First-principles data

At the DFT-PBE level, a Mg atom occupying a Bi lattice site (Mg_Bi) in CuBi (P6_3/mmc, No. 194) (1 in 16) (remark: doubtful: it includes the strain energy of another functional's geometry) shows a substitution energy of -0.42 eV.

At the PET-OMat-S (machine-learned potential) level, a neutral Al vacancy (V_Al) (site 1 of 2) in InGa3Al2Sb6 (P3m1, No. 156) (36-atom cell, from the pure elements) shows a formation energy of 2.23 eV.

According to DFT (LDA), the (111) surface plane of cubic TiH2 (17.9 Å film) has a density of states within about 0.2 eV of the Fermi level of 0.691 states/eV per atom.

At the DFT-PBE level, a C atom occupying a N lattice site (C_N) (next to 3 Hf) in Hf3Ge3N8 (R3, No. 146) (6.25% C) shows a theoretical gap between filled and empty levels of 0.416 eV.

At the DFT-PBE level, the (110) surface of GaAlN2 (P4/mmm) (8.3 Å film) (remark: doubtful: it includes the strain energy of another functional's geometry) shows a surface energy of 0.91 J/m².

At the SCAN level, the (11-20) surface plane of Mg2AsCl (R3m, No. 160) (6.5 Å film) shows an electron affinity of 3.77 eV.

According to DFT-PBE, Ni3Cd2Sn2 (C2/m, No. 12) has a lattice constant a of 12.24 Å, a lattice constant b of 4.226 Å, a lattice constant c of 5.120 Å and a β of the conventional cell of 106.4 °.

At the DFT-PBE level, an As atom occupying a Si lattice site (As_Si) in B20 NiSi (P2_13, No. 198) (1 in 16) (remark: doubtful: the average over energy may be far from the value at the Fermi level itself, and can even change the other way) shows a density of states within about 0.4 eV of the Fermi level of 0.385 states/eV per atom.

According to DFT-PBE, the (100) surface plane of ordered Mo0.5W0.5Si2 (P4/nmm, No. 129) (4.8 Å film) has a work function of 4.84 eV.

According to vdW-DF2, a neutral Si vacancy (V_Si) (site 5 of 7) in ordered Sn0.125Si0.875C (Pm, No. 6) (32-atom cell, from the pure elements) (remark: doubtful: it includes the strain energy of another functional's geometry) has a formation energy of 5.59 eV.

At the DFT-PBE level, Al7P3As4 (C2, No. 5) shows a formation energy of -0.55 eV per atom.

In experiments on bulk CsI (Pm-3m), the band gap is 6.4 eV. At the HSE06+D3(BJ) level, the (001) surface plane of B1 CsI (7.8 Å film) shows a theoretical smallest direct gap of 4.832 eV.

According to DFT (LDA), the (100) surface plane of SrCu2O3 (Cmmm, No. 65) (5.9 Å film) has a work function of 4.37 eV.

At the MACE-MPA-0 (machine-learned potential) level, the (010) surface of YNiC2 (Amm2) (9.0 Å film) shows a surface energy of 2.12 J/m².

According to DFT-PBE, the (0001) surface plane of K3P (P6_3/mmc, No. 194) (10.1 Å film) has an electron affinity of 1.84 eV.

Experiment gives NaNbO3 (Pbcm) a formation enthalpy of -1315.9 kJ/mol, or -2.7277 eV/atom (298 K). According to DFT-PBE, rhombohedral NaNbO3 (R3c, No. 161) has a formation energy of -2.64 eV per atom.

At the DFT-PBEsol level, the (11-20) surface of CaCuP (P63/mmc) (6.0 Å film) shows a surface energy of 1.31 J/m².

According to PET-OMAD-S+D3(BJ) (machine-learned potential), AlBN2 (Pmc2_1, No. 26) has a formation energy of -1.25 eV per atom.

According to rev-vdW-DF2, the (100) surface plane of In2AlSb3 (I-4m2, No. 119) (9.1 Å film) has an ionization energy of 4.78 eV.

According to SevenNet-l3i5 (machine-learned potential), TiRu2Cu (P4/mmm, No. 123) has a formation energy of -0.32 eV per atom.

At the PET-OMat-S+D3(BJ) (machine-learned potential) level, a neutral Mo vacancy (V_Mo) (next to 6 S) in ordered MoS1.5Se0.5 (P3m1, No. 156) (24-atom cell, from the pure elements) shows a formation energy of 6.59 eV.

According to PW91, TeSe (P4/mmm, No. 123) has a density of states within about 0.2 eV of the Fermi level of 0.607 states/eV per atom.

According to DFT (LDA), Se substituting for Cl (4-fold site) in Rb3Cr2Cl9 (P63/mmc) (1 in 18) (remark: doubtful) has a net spin moment of the cell of 11 μB and a largest spin moment on one atom of 3.005 μB.

According to DFT-PBE, an In atom occupying a Sn lattice site (In_Sn) in a sheet of SnZnS2 (25% In) (remark: doubtful: the moment doesn't fit the electron count, so bands are partly filled on this k-mesh) has a net spin moment of the cell of 0.875 μB and a largest spin moment on one atom of 0.175 μB.